DFT results

[RPBE//rev-vdW-DF2] reaction Mo(C2H5)Cp2Cl* → MoCp2Cl* + C2H5* on Mo(110) (remark: a lower path, on which other bonds change too, may exist): barrier height from the adsorbed reactant to the transition state = 0.92 eV
[optB88-vdW//rev-vdW-DF2] CHC(O)NC(a) → CNCO(a) + CH(a) on the ruthenium (10-15) surface (remark: the same calculation in rev-vdW-DF2 missed its lab check): barrier height from the adsorbed reactant to the transition state = 0.72 eV
[optB88-vdW//rev-vdW-DF2] the reaction cyclo[C(CH2CH3)CH2CH2CHCH]* → EtCpH* + H* on Rh(111), EtCpH: 1-ethylcyclopentadiene (remark: the same calculation in rev-vdW-DF2 missed its lab check): barrier height from the adsorbed reactant to the transition state = 0.41 eV
[rev-vdW-DF2] NO(ads) → N(ads) + O(ads) on Ir(111) with 9.7 O atoms per nm² preadsorbed, lateral cell area: 1.03 nm² (remark: this method missed its lab check on clean surfaces' barriers; the layer rearranges into a higher form than its reference, and a lower one may exist; the barrier may be too high, as the path starts above the reactants' lowest state; the search may have missed a lower arrangement of the layer): barrier height from the adsorbed reactant to the transition state = 2.23 eV, reverse barrier referenced to the products adsorbed separately = 1.32 eV